Calculated properties

Formula & Space group & System & Functional & Result \\
\hline
tetragonal ordered Hf$_{0.5}$Ti$_{0.5}$Ga$_{2}$Al$_{3}$ & I$\bar{4}$2m & - & rev-vdW-DF2 & average DOS within approximately ±0.4 eV of the Fermi level 0.415 states/eV per atom \\
(110)-oriented tetragonal Hf$_{2}$ZnIn surface & P4/mmm & 8.5 Å film & LDA & WF 4.16 eV \\
(100)-oriented monoclinic ordered In$_{0.6}$Al$_{0.4}$P$_{0.8}$As$_{0.2}$ surface & C2 & 13.6 Å film & PBEsol & surface energy σ 1.35 J m-2 \\
orthorhombic MoReS$_{4}$ & Pmmn & freestanding sheet, 2 layers & r2SCAN+rVV10 & calculated band-gap energy 0.00 eV \\